C12H8MnN2O4 (C2/c, monoclinic); r²SCAN+rVV10; m_h* along a: 15 m_e; b-axis hole mass m_h,b: 47 m_e
CsIn2TiCl6 (C2/m, monoclinic); r²SCAN+U+rVV10; m_h* along a: 2.1 m_e; b-axis hole mass m_h,b: 4.7 m_e